Task: estimate the DFT (PBEsol) result for trigonal HfMoCN(11-20) surface (space group P3m1, no. 156) (4.5-Å-thick slab).
Answer: work function 3.87 eV